Calculated properties

1. olivine-type lithium nickel phosphate: revPBE (remark: in its own antiferromagnetic order) magnetic moment 0.00 μB/atom